Calculated properties

compound  space group  system  method  remark  result
P-31m Ta2N(0001) on P63/mmc Nb2AlC(0001)  -  -  r2SCAN+rVV10  -  separation work 6.08 J m-2; shortest film–substrate distance 3.02 Å; Φ(Ta<sub>2</sub>N) − Φ(Nb<sub>2</sub>AlC) 0.0501 eV
interface of Si<sub>1−x</sub>Ge<sub>x</sub> (x = 0.28125) with Si<sub>1−x</sub>Ge<sub>x</sub> (x = 0.3125) on a (001) Si substrate  -  -  HSE06 with spin–orbit coupling  -  conduction band offset of Si<sub>0.6875</sub>Ge<sub>0.3125</sub> with respect to Si<sub>0.71875</sub>Ge<sub>0.28125</sub> 0.0126 eV; valence band offset of Si<sub>0.71875</sub>Ge<sub>0.28125</sub> with respect to Si<sub>0.6875</sub>Ge<sub>0.3125</sub> -0.0317 eV; theoretical bandgap of Si<sub>0.71875</sub>Ge<sub>0.28125</sub> 0.915 eV; theoretical bandgap of Si<sub>0.6875</sub>Ge<sub>0.3125</sub> 0.896 eV
AlTi<sub>4</sub>N<sub>3</sub>(0001) contact on LaCuOSe(101)  -  -  r2SCAN+rVV10 with HSE06 band edges  this method failed a lab check: a barrier's change between two metals on one substrate  n-type Schottky barrier 0.727 eV; p-type Schottky barrier 1.90 eV
GaAs0.9375P0.0625/AlAs0.5P0.5 on GaAs(001)  -  -  HSE06 with spin–orbit coupling  -  conduction band offset of AlAs<sub>0.5</sub>P<sub>0.5</sub> with respect to GaAs<sub>0.9375</sub>P<sub>0.0625</sub> -0.169 eV; valence band offset of GaAs<sub>0.9375</sub>P<sub>0.0625</sub> with respect to AlAs<sub>0.5</sub>P<sub>0.5</sub> 0.737 eV; theoretical bandgap of GaAs<sub>0.9375</sub>P<sub>0.0625</sub> 1.35 eV; theoretical bandgap of AlAs<sub>0.5</sub>P<sub>0.5</sub> 1.92 eV
Ca<sub>2</sub>PI  R-3m, no. 166  partner: Ag(001), face: (1 0 4)  r2SCAN+rVV10  -  W<sub>ad</sub> on Ag(001) (r²SCAN+rVV10) 0.94 J m-2; wetting ratio with the silver (001) surface calculated using r2SCAN with the rVV10 van der Waals correction 0.37; interfacial energy γ with the silver (001) surface calculated using r2SCAN+rVV10 0.88 J m-2
Ca on GaSb(001)  -  -  r²SCAN  -  areal energy density of the interface -3.18 J m-2
R-3m YOF(0001) on Fm-3m CeO2(111)  -  -  r2SCAN+rVV10 with HSE06 band edges  -  valence band offset of YOF with respect to CeO<sub>2</sub> 0.211 eV; conduction band offset of YOF with respect to CeO<sub>2</sub> 3.39 eV
ScAl<sub>3</sub>(111) grown on Bi<sub>2</sub>GeTe<sub>4</sub>(0001)  -  -  r2SCAN+rVV10  -  shortest film–substrate distance 2.85 Å; interface dipole Δ 0.0330 eV